| compound | space group | theory | K0 [GPa] |
|---|---|---|---|
| Ni5Si | #65 | PET-OMat-S (machine-learned potential) | 208 |